DFT results

2H-AlN, platinum in an interstitial position (Pt_i), uncharged defects at 1E20/cm3, mean over crystal directions / r2SCAN + T-matrix and Boltzmann transport (remark: this method missed its lab check) / lattice thermal conductivity at 200 K 87.2 W/(m K) / lattice thermal conductivity at 400 K 66.6 W/(m K) / lattice thermal conductivity at 600 K 53.5 W/(m K)
alpha-Ga2O3 (R-3c), lanthanum incorporated on the gallium sublattice (La_Ga), neutral, La relaxed off-center, defect concentration 1 × 10²⁰ cm⁻³, directionally averaged / PBEsol (partly with r2SCAN force constants) + T-matrix and Boltzmann transport (remark: the same calculation in r2SCAN missed its lab check; the change in the bonds probably reaches beyond the atoms calculated) / lattice thermal conductivity at 200 K 19.5 W/(m K) / lattice thermal conductivity at 400 K 9.44 W/(m K) / lattice thermal conductivity at 600 K 6.44 W/(m K)